Compound; Symmetry; Method; Minimum first-shell distance around Al [angstrom]; d_max from Al to its first coordination shell [angstrom]
ordered MgGa0.5Al1.5O4; #8; DFT-PBEsol; 1.758; 2.038